[LAK on r2SCAN geometries] reduced-density amorphous InGaZnO4 (ρ = 5.53 g cm⁻³), O atom (bonded to 3 Ga; 3.96 Å from the defect) at interstitial H (charge -1; as a hydroxyl; nearest metals Zn at 2.4 Å, Zn at 2.6 Å, In at 2.8 Å, Zn at 3.2 Å and In at 3.3 Å) (remark: such values missed their lab check; a learned potential made the glass; metals trap two of the electrons, and in HSE06 such forms are almost never as stable as charge +1): quadrupole coupling C_Q of ¹⁷O = 4.96 MHz